Calculated properties

Q: What does r²SCAN give for hexagonal ordered ScTe0.5Se0.5 in P-6m2?
A: The resistivity from phonons at 300 K (in the basal plane) is 57.01 μΩ cm, the resistivity from phonons at 300 K (along c) is 42.54 μΩ cm, the electron-phonon coupling constant λ is 0.308 and the electrons' mean free path at 300 K is 4.861 nm.

Q: What does r²SCAN give for tetragonal Ti2GaSb3 in P-4m2?
A: The resistivity from phonons at 300 K (in the basal plane) is 25.24 μΩ cm, the resistivity from phonons at 300 K (along c) is 140.1 μΩ cm, the electron-phonon coupling constant λ is 0.371 and the electrons' mean free path at 300 K is 6.922 nm.

Task: estimate the PBEsol result for D1a WNi4.
Answer: resistivity from phonons at 300 K (in the basal plane) 32.35 μΩ cm, resistivity from phonons at 300 K (along c) 19.54 μΩ cm, electron-phonon coupling constant λ 0.215 and electrons' mean free path at 300 K 5.025 nm

Q: What does r²SCAN give for TiZr2Si2 in P4/mbm (on the lattice of TiTa2Si2)?
A: The resistivity from phonons at 300 K (in the basal plane) is 35.73 μΩ cm, the resistivity from phonons at 300 K (along c) is 29.13 μΩ cm, the electron-phonon coupling constant λ is 0.419 and the electrons' mean free path at 300 K is 3.864 nm.

Task: estimate the r²SCAN result for Pt2Au in I4/mmm.
Answer: resistivity from phonons at 300 K (in the basal plane) 12.07 μΩ cm, resistivity from phonons at 300 K (along c) 14.22 μΩ cm, electron-phonon coupling constant λ 0.426 and electrons' mean free path at 300 K 7.367 nm

Q: What does PBEsol give for Nb2GaC in R-3m?
A: The resistivity from phonons at 300 K (in the basal plane) is 24.02 μΩ cm, the resistivity from phonons at 300 K (along c) is 25.72 μΩ cm, the electron-phonon coupling constant λ is 0.586 and the electrons' mean free path at 300 K is 5.478 nm.

Task: estimate the r²SCAN result for tetragonal TaRu2RhAl2 in P4mm.
Answer: resistivity from phonons at 300 K (in the basal plane) 25.76 μΩ cm, resistivity from phonons at 300 K (along c) 54.26 μΩ cm, electron-phonon coupling constant λ 0.559 and electrons' mean free path at 300 K 14.51 nm

Task: estimate the r²SCAN result for tetragonal TaAg2In in P4mm (constrained to the ZrAg2In lattice).
Answer: resistivity from phonons at 300 K (in the basal plane) 31.81 μΩ cm, resistivity from phonons at 300 K (along c) 37.20 μΩ cm, electron-phonon coupling constant λ 0.611 and electrons' mean free path at 300 K 4.909 nm

Q: What does r²SCAN give for Mo2NbSb in P42/mmc?
A: The resistivity from phonons at 300 K (in the basal plane) is 18.94 μΩ cm, the resistivity from phonons at 300 K (along c) is 18.88 μΩ cm, the electron-phonon coupling constant λ is 0.514 and the electrons' mean free path at 300 K is 5.680 nm.

Task: estimate the r²SCAN result for trigonal Pt2Cd in P-3m1 (constrained to the Pt2Ag lattice).
Answer: resistivity from phonons at 300 K (in the basal plane) 4.255 μΩ cm, resistivity from phonons at 300 K (along c) 10.36 μΩ cm, electron-phonon coupling constant λ 0.221 and electrons' mean free path at 300 K 17.42 nm

Task: estimate the r²SCAN result for trigonal Pt3Ag2 in P-3m1.
Answer: resistivity from phonons at 300 K (in the basal plane) 7.308 μΩ cm, resistivity from phonons at 300 K (along c) 17.78 μΩ cm, electron-phonon coupling constant λ 0.329 and electrons' mean free path at 300 K 10.14 nm

Task: estimate the r²SCAN result for tetragonal LaCu2GaGe in I4mm.
Answer: resistivity from phonons at 300 K (in the basal plane) 16.24 μΩ cm, resistivity from phonons at 300 K (along c) 11.77 μΩ cm, electron-phonon coupling constant λ 0.355 and electrons' mean free path at 300 K 9.944 nm

Task: estimate the r²SCAN result for Ru2PtAl3 in P4/mmm.
Answer: resistivity from phonons at 300 K (in the basal plane) 6.664 μΩ cm, resistivity from phonons at 300 K (along c) 9.133 μΩ cm and electrons' mean free path at 300 K 20.40 nm

Task: estimate the r²SCAN result for Mg2ScZrAu2Cu2 in P-4m2 (on the lattice of Mg2ScZrAu2Ag2).
Answer: resistivity from phonons at 300 K (in the basal plane) 39.09 μΩ cm, resistivity from phonons at 300 K (along c) 33.42 μΩ cm, electron-phonon coupling constant λ 0.698 and electrons' mean free path at 300 K 3.634 nm

Task: estimate the PBEsol result for hexagonal ordered W0.5Mo0.5C in P-6.
Answer: resistivity from phonons at 300 K (in the basal plane) 19.74 μΩ cm, resistivity from phonons at 300 K (along c) 28.05 μΩ cm, electron-phonon coupling constant λ 0.264 and electrons' mean free path at 300 K 10.30 nm

Q: What does r²SCAN give for tetragonal BaMgGa in P4/nmm (constrained to the BaMgSi lattice)?
A: The resistivity from phonons at 300 K (in the basal plane) is 42.63 μΩ cm, the resistivity from phonons at 300 K (along c) is 627.2 μΩ cm, the electron-phonon coupling constant λ is 0.599 and the electrons' mean free path at 300 K is 3.492 nm.